First-principles data

Q: What does r²SCAN with a full core hole give for an O atom (of a hydroxyl; neighbours In at 2.12 Å (which has 5 O), Zn at 2.17 Å (5 O), In at 2.37 Å (6 O); H at 0.973 Å; 0.97 Å from the defect) at interstitial H (charge +1; as a hydroxyl; nearest metals Ga at 2.6 Å, Zn at 2.7 Å, In at 2.7 Å, In at 3.0 Å and In at 3.0 Å) in melt-quenched amorphous InGaZnO4 (quench rate 270 K/ps) (1 eV broadening, energy scale calibrated to ZnO's measured peak) (remark: not checked against measurements; a learned potential made the glass; includes a lasting rearrangement of the glass)?
A: The peak cross-section of the O K-edge absorption (1st of 3 peaks) is 1.36 Mb, the peak cross-section of the O K-edge absorption (2nd of 3 peaks) is 0.53 Mb and the peak cross-section of the O K-edge absorption (3rd of 3 peaks) is 0.54 Mb.